[HSE06 hybrid DFT] InAl3B4As8 (Cm), neutral As vacancy (site 1 of 8), 48-atom cell: N(E) within ~0.4 eV of E_F = 0.059 states/eV per atom
[GGA-PBEsol] Cd₆SeTe₅ (C2, #5), chlorine substituting for tellurium (site 2 of 3), sublattice concentration 1/15: lattice constant a = 7.589 Å, unit-cell parameter b = 4.503 Å, c-axis lattice parameter = 20.44 Å, mean distance between the dopant and its 4 nearest neighbours = 2.844 Å, relative change in mean atomic volume = -0.257 %
[r2SCAN+rVV10] CdMn₂Br₆ (C2/m, #12), ultrathin sheet, 2-layer slab: electron affinity = 3.82 eV
[GGA-PBEsol] In₃Al₂N₄As (R3m, #160): Debye temperature from elastic constants = 369.1 K